Computed values

Compound & Symmetry & Theory & Result \\
\hline
Ba$_{2}$Pt$_{4}$CuAs$_{3}$ & P$\bar{4}$m2 & r²SCAN & closest Pt–As contact distance 2.54 Å; closest Pt–Cu contact distance 2.54 Å; closest Ba–Cu contact distance 3.34 Å \\
PtSnO4 & Cmmm & r²SCAN & closest Pt–O contact distance 1.99 Å; closest Sn–O contact distance 2.05 Å \\
HfPo$_{2}$ & P$\bar{3}$m1 & r2SCAN+rVV10 & closest Hf–Po contact distance 2.97 Å \\
CuZrI$_{6}$ & C2 & r2SCAN+rVV10 & closest Cu–I contact distance 2.57 Å; closest Zr–I contact distance 2.74 Å \\